First-principles data

| Compound | Symmetry | Case | Functional | Remark | Result |
|---|---|---|---|---|---|
| La-Pd-Sn compound La4Pd2Sn5 | C2/m | (110) slab, film thickness 4.3 Å | r2SCAN+SOC | - | work function 3.6 eV |
| Pb4CaTeSe4 | I4/m | - | GFN1-xTB (tight binding) | - | cell volume per atom 26 A^3/atom |
| Ba2Sr2Bi2S (barium strontium bismuth sulfide) | I4/mmm | - | AM05 | doubtful: the cell and its end members may not have kept one structure | energy of mixing ΔE_mix (reference states: Sr4Bi2S and Ba4Bi2S, both in space group I4/mmm) -81.54 meV per atom |
| Ba-Pt-Zn compound BaPt2Zn4 | P42/mnm | (100) slab, film thickness 3.9 Å | r2SCAN+D3(BJ) | - | work function 4.2 eV |
| NbMo2ReTe8 (niobium molybdenum rhenium telluride) | Pmm2 | Bi_Te (site 4 of 4), substituted fraction x = 1/32 | rVV10 | - | ΔE_sub 1.3 eV |
| CdHg2SeTe2 | C2 | - | hybrid DFT (HSE06) | - | cell volume per atom 33 A^3/atom |
| Ca2PN3 | Cmce | - | TM | doubtful: it includes the strain energy of another functional's geometry | formation energy from the elements -1.2 eV atom⁻¹ |
| TaMn4Rh | F-43m | Ni substituting for Rh, 1 in 4 | PET-OMat-S (machine-learned potential) | - | ΔE_sub 0.6 eV |